Calculated properties

Sc2Ni21B6 in Fm-3m | GGA-PBE | lattice constant a: 10.54 Å; vs experiment: a = 10.585 Å (298 K)